compound  space group  functional  result
trigonal La₃C₂  P3̄m1  r2SCAN meta-GGA  volumetric mass density 5.646 g/cm3; ⟨d_NN⟩ 2.591 angstrom; lattice parameter along the a axis 3.821 angstrom; lattice constant c 10.25 angstrom; first-shell ⟨d⟩ at the La site 2.679 angstrom
tetragonal Zr₄NiCu  I422  r2SCAN meta-GGA  electronic density of states near the Fermi level (within about 0.2 eV) 1.007 states/eV per atom
rhombohedral Mg₂Zn₂S₃Te  R3m  DFT (PBEsol)  elastic constant C33 109.7 GPa; elastic constant C44 9.26 GPa; ν_VRH 0.361; aggregate compressional wave velocity V_P 4.698 km s⁻¹; isotropic aggregate V_S 2.188 km s⁻¹; Θ_D (elastic) 257.8 K
tetragonal Al₂Se₂Te  I4₁md  PET-OMat-S (machine-learned potential)  B_0 22 GPa